DFT results

- intermetallic YAu2Al2 (space group I4/mmm, #139): HSE (remark: without LO-TO splitting) highest Γ-point phonon frequency 310 1/cm